Computed values

Crystal	Symmetry	Functional	Remark	Result
TiSi3TaC5	#156	MACE-MPA-0 (machine-learned potential)	-	elastic constant C44 63.57 GPa; Poisson's ratio (Hill average) 0.298; longitudinal speed of sound in a polycrystal 7.557 km/s; transverse speed of sound in a polycrystal 4.054 km/s; elastic Debye temperature 592.1 K
HgZn5Se4Te2	#157	SevenNet-l3i5 (machine-learned potential)	-	elastic constant C44 16.06 GPa; Poisson's ratio (Hill average) 0.333; longitudinal speed of sound in a polycrystal 3.611 km/s; transverse speed of sound in a polycrystal 1.807 km/s; elastic Debye temperature 201.9 K
Mg2NiLi	#225	r2SCAN	-	elastic constant C44 45.16 GPa; Poisson's ratio (Hill average) 0.257; longitudinal speed of sound in a polycrystal 5.804 km/s; transverse speed of sound in a polycrystal 3.320 km/s; elastic Debye temperature 438.4 K
WMn4Al	#216	PBEsol	-	elastic constant C44 100.8 GPa; Poisson's ratio (Hill average) 0.328; longitudinal speed of sound in a polycrystal 5.983 km/s; transverse speed of sound in a polycrystal 3.026 km/s; elastic Debye temperature 443.1 K
Tl2S	P-3m1	LDA	doubtful: it relaxed to a cell whose proportions differ from the given one's by over 8%	elastic constant C44 22.90 GPa; Poisson's ratio (Hill average) 0.298; longitudinal speed of sound in a polycrystal 2.259 km/s; transverse speed of sound in a polycrystal 1.212 km/s; elastic Debye temperature 133.3 K
Cd2TiO4	#95	MACE-MPA-0 (machine-learned potential)	-	elastic constant C44 59.25 GPa; Poisson's ratio (Hill average) 0.359; longitudinal speed of sound in a polycrystal 5.650 km/s; transverse speed of sound in a polycrystal 2.651 km/s; elastic Debye temperature 372.9 K
Tl3ClBr2	#164	SevenNet-l3i5 (machine-learned potential)	-	elastic constant C44 9.24 GPa; Poisson's ratio (Hill average) 0.366; longitudinal speed of sound in a polycrystal 2.114 km/s; transverse speed of sound in a polycrystal 0.971 km/s; elastic Debye temperature 97.59 K
WNi4Pd2Zn	#115	MACE-MPA-0 (machine-learned potential)	-	elastic constant C44 95.96 GPa; Poisson's ratio (Hill average) 0.309; longitudinal speed of sound in a polycrystal 5.035 km/s; transverse speed of sound in a polycrystal 2.649 km/s; elastic Debye temperature 376.3 K
CsKCa2Bi2	#99	PET-OMat-S (machine-learned potential)	-	elastic constant C44 4.55 GPa; Poisson's ratio (Hill average) 0.294; longitudinal speed of sound in a polycrystal 2.455 km/s; transverse speed of sound in a polycrystal 1.326 km/s; elastic Debye temperature 124.5 K
Ni6N	P-31m	MACE-MPA-0 (machine-learned potential)	-	elastic constant C44 76.43 GPa; Poisson's ratio (Hill average) 0.324; longitudinal speed of sound in a polycrystal 6.143 km/s; transverse speed of sound in a polycrystal 3.138 km/s; elastic Debye temperature 483.6 K
In4B2P3As3	#156	GAM	-	elastic constant C44 30.95 GPa; Poisson's ratio (Hill average) 0.364; Vickers hardness (empirical estimate) 2.698 GPa; longitudinal speed of sound in a polycrystal 4.167 km/s; transverse speed of sound in a polycrystal 1.929 km/s; elastic Debye temperature 227.4 K
In4AlAsSb4	#160	PET-OMat-S (machine-learned potential)	-	elastic constant C44 17.19 GPa; Poisson's ratio (Hill average) 0.291; Vickers hardness (empirical estimate) 2.921 GPa; longitudinal speed of sound in a polycrystal 3.571 km/s; transverse speed of sound in a polycrystal 1.938 km/s; elastic Debye temperature 199.1 K
MgSnCl6	#148	SevenNet-0 (machine-learned potential)	-	elastic constant C44 20.34 GPa; Poisson's ratio (Hill average) 0.180; longitudinal speed of sound in a polycrystal 3.776 km/s; transverse speed of sound in a polycrystal 2.358 km/s; elastic Debye temperature 263.5 K
rock-salt yttrium(II) oxide	-	PBEsol	-	elastic constant C44 65.25 GPa; Poisson's ratio (Hill average) 0.259; longitudinal speed of sound in a polycrystal 6.544 km/s; transverse speed of sound in a polycrystal 3.734 km/s; elastic Debye temperature 519.5 K
ScCuNiGe2	#119	MACE-MPA-0 (machine-learned potential)	-	elastic constant C44 53.34 GPa; Poisson's ratio (Hill average) 0.328; longitudinal speed of sound in a polycrystal 5.201 km/s; transverse speed of sound in a polycrystal 2.633 km/s; elastic Debye temperature 352.2 K
Tl2GeTe	#122	PET-OMat-S (machine-learned potential)	-	elastic constant C44 19.51 GPa; Poisson's ratio (Hill average) 0.289; longitudinal speed of sound in a polycrystal 2.612 km/s; transverse speed of sound in a polycrystal 1.422 km/s; elastic Debye temperature 141.8 K
InAl5P2As4	P3m1	PET-OMAD-S (machine-learned potential)	-	elastic constant C44 30.06 GPa; Poisson's ratio (Hill average) 0.285; Vickers hardness (empirical estimate) 5.233 GPa; longitudinal speed of sound in a polycrystal 5.583 km/s; transverse speed of sound in a polycrystal 3.059 km/s; elastic Debye temperature 357.9 K
SrAu3Ni2	#191	SevenNet-0 (machine-learned potential)	-	elastic constant C44 32.26 GPa; Poisson's ratio (Hill average) 0.357; longitudinal speed of sound in a polycrystal 3.932 km/s; transverse speed of sound in a polycrystal 1.854 km/s; elastic Debye temperature 233.6 K
Sc2GeS4	#227	PBEsol	-	elastic constant C44 11.44 GPa; Poisson's ratio (Hill average) 0.408; longitudinal speed of sound in a polycrystal 4.948 km/s; transverse speed of sound in a polycrystal 1.953 km/s; elastic Debye temperature 236.1 K
Y6FeAs2	P-62m	PBEsol	-	elastic constant C44 50.37 GPa; Poisson's ratio (Hill average) 0.266; longitudinal speed of sound in a polycrystal 4.401 km/s; transverse speed of sound in a polycrystal 2.485 km/s; elastic Debye temperature 287.2 K
Ca3GeO5	#215	PBEsol	-	elastic constant C44 46.43 GPa; Poisson's ratio (Hill average) 0.361; longitudinal speed of sound in a polycrystal 6.402 km/s; transverse speed of sound in a polycrystal 2.987 km/s; elastic Debye temperature 413.3 K
MgMn4SeTe4	#160	PET-OMat-S+D3(BJ) (machine-learned potential)	-	elastic constant C44 6.58 GPa; Poisson's ratio (Hill average) 0.390; longitudinal speed of sound in a polycrystal 3.149 km/s; transverse speed of sound in a polycrystal 1.337 km/s; elastic Debye temperature 145.4 K
In2SnSTe2	P3m1	PET-MAD-S 1.6 (machine-learned potential)	-	elastic constant C44 20.71 GPa; Poisson's ratio (Hill average) 0.280; longitudinal speed of sound in a polycrystal 2.940 km/s; transverse speed of sound in a polycrystal 1.626 km/s; elastic Debye temperature 176.3 K
VTa2TiN4	#156	MACE-MPA-0 (machine-learned potential)	-	elastic constant C44 105.9 GPa; Poisson's ratio (Hill average) 0.307; longitudinal speed of sound in a polycrystal 7.066 km/s; transverse speed of sound in a polycrystal 3.732 km/s; elastic Debye temperature 574.4 K
cubic silver tantalate	-	PBEsol	-	elastic constant C44 57.87 GPa; Poisson's ratio (Hill average) 0.318; longitudinal speed of sound in a polycrystal 6.159 km/s; transverse speed of sound in a polycrystal 3.179 km/s; elastic Debye temperature 458.6 K
RbMgNaTe2	#119	PET-MAD-S 1.6 (machine-learned potential)	-	elastic constant C44 3.62 GPa; Poisson's ratio (Hill average) 0.302; longitudinal speed of sound in a polycrystal 2.776 km/s; transverse speed of sound in a polycrystal 1.477 km/s; elastic Debye temperature 150.5 K
ordered LaP0.5As0.5	#123	r2SCAN	-	elastic constant C44 35.15 GPa; Poisson's ratio (Hill average) 0.240; longitudinal speed of sound in a polycrystal 4.926 km/s; transverse speed of sound in a polycrystal 2.881 km/s; elastic Debye temperature 310.1 K
Sc2SSe2	#160	SevenNet-l3i5+D3(BJ) (machine-learned potential)	-	elastic constant C44 13.11 GPa; Poisson's ratio (Hill average) 0.301
In4AlP4Sb	#160	MACE-MPA-0 (machine-learned potential)	-	elastic constant C44 21.25 GPa; Poisson's ratio (Hill average) 0.329; Vickers hardness (empirical estimate) 3.737 GPa; longitudinal speed of sound in a polycrystal 4.635 km/s; transverse speed of sound in a polycrystal 2.341 km/s; elastic Debye temperature 260.8 K
Ca2Ag	#140	PET-OMAD-S (machine-learned potential)	-	elastic constant C44 15.68 GPa; Poisson's ratio (Hill average) 0.270; longitudinal speed of sound in a polycrystal 3.810 km/s; transverse speed of sound in a polycrystal 2.138 km/s; elastic Debye temperature 229.1 K
BaSrLi2S2F2	#99	SevenNet-0 (machine-learned potential)	-	elastic constant C44 29.64 GPa; Poisson's ratio (Hill average) 0.282; longitudinal speed of sound in a polycrystal 4.803 km/s; transverse speed of sound in a polycrystal 2.648 km/s; elastic Debye temperature 328.0 K
Fe3CoPd4	#123	EAM (force field)	-	elastic constant C44 88.11 GPa; Poisson's ratio (Hill average) 0.356; longitudinal speed of sound in a polycrystal 5.011 km/s; transverse speed of sound in a polycrystal 2.371 km/s; elastic Debye temperature 335.1 K